First-principles data

When a Ga atom (bonded to 4 O; 3.80 Å from the defect) at an O vacancy holding two H (charge +2; as one H on metal and a hydroxyl; the missing O was bonded to 2 In, 1 Ga and 1 Zn; nearest metals Ga at 1.7 Å, Zn at 2.2 Å, In at 2.3 Å, In at 2.3 Å and In at 3.7 Å) in a-InGaZnO4 (cooling rate 270 K/ps) is calculated with LAK on r2SCAN geometries (remark: such values missed their lab check; a learned potential made the glass), the quadrupole coupling C_Q of ⁷¹Ga is -12.7 MHz.